| compound | symmetry | case | theory | remark | result |
|---|---|---|---|---|---|
| diamond cubic elemental silicon | - | Co-Al pair (Co<sub>i</sub>–Al<sub>Si</sub>), charge 0, C3v symmetry | PBEsol at r2SCAN's lattice | further local modes may be missing | Al–Si separation averaged over 4 neighbours of the defect's aluminum atom (64-site supercell) 2.443 angstrom |
| S_Al at the RuAl(110)//Ti(0001) CSL interface | - | most stable site, one solute atom per 1.26 nm², matched at 10:18 surface cells, rotated by 5.3°, Ti strained by -2.2% and -4.2% | r2SCAN | an idealized interface, with no sites tried inside the Ti | d<sub>min</sub>(S-Ru) at the S solute 2.29 angstrom; d<sub>min</sub>(S-Ti) at the S solute 2.45 angstrom; d<sub>min</sub>(S-Al) at the S solute 2.86 angstrom; Hirshfeld magnetic moment on the S solute atom 0.00 Bohr magnetons; atomic volume of the S solute (Voronoi) 12.7 Å3 |
| clean (-111) facet of m-ZrO<sub>2</sub> | - | ligand transfer O* + CCl4 → O-CCl3* + Cl*, which hands Cl to a top Zr atom (originally bonded to 6 O), 1.33 nm² cell | rev-vdW-DF2//r2SCAN+rVV10 | not checked against measurements; the barrier may be largely the molecule's release from another site; the ligand ends on another atom; the saddle may be that of another motion | intrinsic activation energy (relative to the adsorbed reactant) 1.48 eV; relative energy of the transition state, with the separated reactants as zero 0.83 eV; E<sub>a</sub>,rev 3.68 eV; largest cumulative energy rise between any state and a later one on the reaction pathway 1.48 eV |
| gaseous MoCl5(AsH3) | - | name: (arsine)pentachloromolybdenum | ωB97M-V//ωB97X-D3(BJ) | not checked against measurements | adiabatic ionisation potential (AIP) for forming the cation as weakly bound fragments 7.93 eV; electron affinity at the fixed neutral geometry 3.75 eV |
| gaseous La(SiH3)Cl2 | - | name: dichloro(silyl)lanthanum | ωB97M-V//ωB97X-D3(BJ) | - | change in cation energy upon geometry optimization from the neutral structure -0.81 eV; E(anion//anion) − E(anion//neutral) -0.15 eV |
| gaseous ZrCl(OH)2 | - | name: chlorodihydroxozirconium | ωB97X-D3(BJ) | - | d(Zr–Cl) 2.375 angstrom; r(Zr-O) (center to ligand) 1.919 angstrom; Cl-Zr-O bond angle 120 deg; θ_O-Zr-O 120 deg |
| single gas-phase pair of neutral C and Rb atoms | - | lowest electronic state found, positive if the Rb end is positive | scalar-relativistic r2SCAN | - | net electric dipole at a pair distance of 1.5 Å 5.78 D; net electric dipole at a pair distance of 1.6 Å 5.97 D; net electric dipole at a pair distance of 1.8 Å 6.39 D; net electric dipole at a pair distance of 2 Å 5.74 D; net electric dipole at a pair distance of 2.2 Å 7.00 D |
| wurtzite AlN co-doped with Ca (8.33% of cation sites) and Hf (8.33% of cation sites) | - | (0001) film at 0% biaxial strain, one quasi-random Al40Ca4Hf4N48 cell, single domain | PBEsol | the same calculation in r2SCAN+rVV10 missed its lab check | substrate-clamped piezoelectric constant d<sub>33</sub>,f in the out-of-plane direction 6.89 pm/V |
| β-trisilicon tetranitride | - | substitutional As impurity at the Si site (As<sub>Si</sub>), charge -3, atom: As with 2 N at 1.94 to 1.95 Å and 1 Si at 2.39 Å, part of the defect | HSE06 ΔSCF on r2SCAN geometries | such values missed their lab check | As 3d core-level binding energy shift relative to substitutional As on the Si site in charge state +1 -6.04 eV |
| (111) face of germanium capped with hydrogen atoms | - | reaction SiCl4(g) + H* → SiCl3* + HCl(g) (exchange with a surface group; the two bonds swap partners) at a surface Ge atom, 1.25 nm² cell | RPBE//r2SCAN+rVV10 | not checked against measurements | binding energy before reaction (negative if bound) 0.16 eV; energy of reaction between isolated reactants and isolated products 0.78 eV; reaction energy from separated reactants to adsorbed products, before desorption 0.84 eV; desorption energy of the gas-phase product -0.06 eV |
| amorphous oxide of In and Ga in the atomic ratio 2:1 | - | In atom (with a share of the trapped electrons; neighbours O at 2.18, 2.18, 2.18 and 2.21 Å; nearest metal In at 2.82 Å; 1.88 Å from the defect) at an O vacancy holding one H (charge -1; as H on metal; the missing O was bonded to 2 In and 1 Ga; nearest metals In at 1.4 Å, In at 1.9 Å, Ga at 2.2 Å, In at 3.4 Å and In at 3.4 Å) | LAK ΔSCF on r2SCAN geometries | not checked against measurements; a learned potential made the glass; metals trap two of the electrons, and in HSE06 such forms are almost never as stable as charge +1; without the cell's charged background, about 0.2 eV higher per unit of positive charge | In 3d XPS binding energy shift vs. the mean over In atoms in the defect-free film -0.26 eV |
| 4H-carborundum | P6<sub>3</sub>mc | C-P pair (C<sub>i</sub>–P<sub>Si</sub>), 4H polytype, charge -1, on the Si site with 4 C at 1.89 to 1.90 Å, atom: C with 1 C at 1.46 Å, 1 P at 1.62 Å and 2 Si at 1.93 to 2.08 Å, part of the defect | HSE06 ΔSCF on r2SCAN geometries | such values missed their lab check | ΔE<sub>B</sub>(C 1s) relative to the perfect-crystal C site average -1.63 eV |
| a-InGaZnO<sub>4</sub> | - | O atom (bonded to 3 In and 1 Ga; 3.08 Å from the defect) at interstitial H (charge -1; as H on metal; nearest metals Zn at 1.7 Å, Ga at 1.9 Å, In at 3.0 Å, In at 3.3 Å and Zn at 3.4 Å) | r2SCAN | such values missed their lab check; a learned potential made the glass; usually not the lowest form at this charge; the sign means little, as η is near 1 | nuclear quadrupole coupling constant C_Q of ¹⁷O 2.69 MHz; EFG tensor asymmetry 0.96 |
| clean C54-TiSi<sub>2</sub>(001) | - | reaction MoCl5 → MoCl3* + Cl* + Cl* (in which further bonds part too), 1.57 nm² cell | RPBE//r2SCAN+rVV10 | r2SCAN+rVV10 missed its lab check on barriers; other bonds change too; the slab has a lower form | E<sub>a</sub> from the adsorbed state 0.14 eV; transition-state level, with the zero of energy at the separated reactants -5.03 eV |
| single gas-phase pair of neutral O and Lu atoms | - | lowest electronic state found, spin-unrestricted | scalar-relativistic CCSD(T) | unlike r2SCAN's | number of spin-up minus spin-down electrons with the atoms 0.6 Å apart 1 |
| reaction MoO2I2(g) + 2 NH3(g) → Mo(s) + N2(g) + 2 H2O(g) + 2 HI(g) | - | - | ωB97M-V with measured sublimation enthalpies | this method missed its lab check | ΔH<sub>rxn</sub>(298 K) -0.07 eV |